DFT results

1. zincblende AlAs (F-43m), gold interstitial (Au(i)): DFT-r2SCAN (remark: this charge state isn't settled) Bader charge of the Au atom (defect charge +1) -0.88 e, Bader charge of the Au atom (defect charge -1) -1.34 e
2. CuAu-I GaAlAs2, substitutional gold on the gallium site (Au(Ga)), alloy with an ordered atomic arrangement: DFT-r2SCAN Bader charge of the Au atom (defect charge 0) -0.22 e, Bader charge of the Au atom (defect charge -1) -0.26 e, Bader charge of the Au atom (defect charge -2) -0.31 e
3. molybdenite (MoS2) (P63/mmc), gold interstitial (Au(i)): r2SCAN+rVV10 (remark: this charge state isn't settled) Bader charge of the Au atom (defect charge -1) 0.18 e
4. α-GaN, substitutional gold on the gallium site (Au(Ga)): DFT-r2SCAN Bader charge of the Au atom (defect charge +1) 0.71 e, Bader charge of the Au atom (defect charge -1) 0.38 e, Bader charge of the Au atom (defect charge -2) 0.14 e
5. ZrO2 (Pca21), Au on Zr's site: DFT-r2SCAN Bader charge of the Au atom (defect charge +1) 1.68 e, Bader charge of the Au atom (defect charge 0) 1.42 e, Bader charge of the Au atom (defect charge -1) 1.23 e, Bader charge of the Au atom (defect charge -2) 0.93 e, Bader charge of the Au atom (defect charge -3) 0.46 e
6. h-BN, substitutional gold on the boron site (Au(B)): r2SCAN+rVV10 Bader charge of the Au atom (defect charge +1) 0.89 e, Bader charge of the Au atom (defect charge 0) 0.67 e, Bader charge of the Au atom (defect charge -1) 0.50 e, Bader charge of the Au atom (defect charge -2) 0.35 e
7. 4H-SiC, gold interstitial (Au(i)): DFT-r2SCAN (remark: the guest may have taken a host atom's site) Bader charge of the Au atom (defect charge +2) -0.06 e
8. single-atom Au adsorbate on free-standing penta-PdSe2 monolayer: DFT-HSE06 (remark: such sites, shapes and spins missed their lab check) Bader charge of the Au atom (charge 0) 0.03 e, net spin moment (charge -1) 0.0 μB, distance from the Au atom to its nearest neighbour, Se (charge -1) 2.39 Å, Bader charge of the Au atom (charge -1) -0.03 e
9. cubic Y2O3, gold interstitial (Au(i)): DFT-r2SCAN (remark: the guest may have taken a host atom's site; this charge state isn't settled) Bader charge of the Au atom (defect charge -2) -0.74 e
10. zinc-blende GeSi (F-43m), Au on Si's site: DFT-r2SCAN (remark: this charge state isn't settled) Bader charge of the Au atom (defect charge +1) -0.57 e